First-principles data

Compound & Space group & Case & Theory & Remark & Electron effective mass m* [m_0] \\
\hline
orthorhombic CTe$_{2}$ & Pbcn, #60 & external pressure of 1 GPa & r²SCAN+D3(BJ) & - & 0.54 \\
tetragonal MgC$_{2}$ & P4$_{2}$/mnm, #136 & - & mTASK & - & 0.41 \\
orthorhombic Ga$_{2}$S$_{2}$ClI & Pmm2, #25 & - & r²SCAN+rVV10 & - & 0.90 \\
monoclinic Sn$_{3}$O$_{4}$ & P2$_{1}$/c, #14 & -0.75% [001] uniaxial strain & AK13 & - & 0.62 \\
orthorhombic ordered Cd$_{0.5}$Mg$_{0.5}$Se & Cmc2$_{1}$, #36 & - & TM & - & 0.14 \\
cubic PtN$_{2}$ & Pa$\bar{3}$, #205 & - & LDA & doubtful & 0.82 \\
Cs2NaScCl6 double perovskite & Fm-3m & +1% biaxial strain in the (001) plane & HSE06 & doubtful & 2.70 \\
rhombohedral BaLi$_{4}$Sb$_{2}$ & R$\bar{3}$m, #166 & - & r2SCAN & - & 0.41 \\